1. ZnO(0001) (wurtzite, hydroxylated, 5.6 bridging OH/nm²), surface O atom (bonded to H and 2 Zn; accepting an H bond from O; 0.2 Å above the adsorbate-free surface's top heavy atom) beside the adsorbed product of the step O-H* + InMe3 → O-InMe2* + CH4, adsorbate coverage of 0.92 per nm²: r2SCAN ΔSCF on r2SCAN+rVV10 geometries (remark: its lab check passed, but had no case like this; the slab has an unscreened polarization field; the product may have lower forms) core-hole screening contribution to the O 1s BE shift relative to the substrate signal 1.04 eV